Cd3SSe2 in #146
functional: LAK
remark: doubtful: it includes the strain energy of another functional's geometry
ΔHf: -0.85 eV/atom

Ni3Al4 in C2/m
functional: PBE
remark: doubtful: it includes the strain energy of another functional's geometry
ΔHf: -0.40 eV/atom

ordered Cd0.25Mg0.25Zn0.5O in #38
functional: PBEsol
ΔHf: -1.63 eV/atom

CoNiSi in #31, (100) slab, 5.5 Å film
functional: PBE
density of electronic states g(E) within roughly 0.2 eV on either side of the Fermi level: 1.210 states/eV per atom